First-principles data

Crystal  Space group  Functional  Formation energy [eV per atom]
SmPdSb  P63/mmc  DFT (r2SCAN)  -1.2